Calculated properties

Task: estimate the LDA+SOC result for Sc2Zr2CoNiZn2 [I4mm] (remark: doubtful: it includes the strain energy of another functional's geometry).
Answer: enthalpy of mixing ΔH_mix from the P4mm end members ScZrCoZn and ScZrNiZn -15.04 meV atom⁻¹